Simulation summary

- clean (0001) surface of ruthenium, surface Ru atom (bonded to 9 Ru, and to N of the adsorbate; level with the adsorbate-free surface's top heavy atom; one of 2 alike) beside the adsorbed product of the step Ta(NMe2)5 → Ta(NMe2)4* + NMe2*, coverage 0.99 per nm²: r2SCAN+rVV10 (remark: the product may have lower forms) lower end of the Ru–Ru bond-length range 2.59 Å, longest Ru-Ru bond distance 2.76 Å, Ru–N(ads) bond length 2.16 Å